DFT results

| Crystal | Space group | Case | Method | Result | observed |
|---|---|---|---|---|---|
| C₄Nb₄Ta₃W | P3m1, trigonal | - | GGA-PBEsol | ρ_calc 11.71 g/cm³; mean distance to the closest neighbouring atom 2.167 Å; lattice parameter along the a axis 3.097 Å; c-axis lattice parameter 19.56 Å; average distance from the W site to its 3 nearest neighbors 2.124 Å | - |
| BiCl₃ | Pm3̄m, cubic | +1% biaxial strain in the (001) plane | GGA-PBEsol | ρ_calc 3.317 g/cm³; mean distance to the closest neighbouring atom 2.697 Å; distance from chlorine to the closest atom in its first coordination shell 2.682 Å; maximum distance from Cl to its first-shell neighbors 2.712 Å; (001) out-of-plane strain -0.121 % | unstrained BiCl3 (Pna21): density 4.75 g/cm³ (printed as specific gravity) |
| ordered W₀.₅Mo₀.₅O₃ | Cmcm, orthorhombic | Cmcm order with 67% unlike pairs | GGA-PBE | ρ_calc 5.401 g/cm³; mean distance to the closest neighbouring atom 1.824 Å; lattice parameter along the a axis 7.579 Å; unit cell dimension b 8.095 Å; c-axis lattice parameter 7.532 Å | - |
| AgAu₄In₂Sn | Pmm2, orthorhombic | - | GGA-PBEsol | ρ_calc 12.93 g/cm³; mean distance to the closest neighbouring atom 2.791 Å; lattice parameter along the a axis 3.446 Å; unit cell dimension b 4.386 Å; c-axis lattice parameter 10.57 Å; average distance from the Ag site to its 7 nearest neighbors 2.880 Å | - |